Computed values

At the r2SCAN meta-GGA level, an O atom (bonded to 2 In and 2 Zn; 3.65 Å from the defect) at interstitial H (charge +1; as a hydroxyl; nearest metals Ga at 2.5 Å, In at 2.7 Å, Zn at 3.0 Å, In at 3.2 Å and Ga at 3.6 Å) in a-InGaZnO$_{4}$ (cooling rate 270 K/ps) (remark: such values missed their lab check; a learned potential made the glass; the sign means little, as η is near 1) shows a C_Q(¹⁷O) of 1.84 MHz and a quadrupole asymmetry parameter η of 0.98.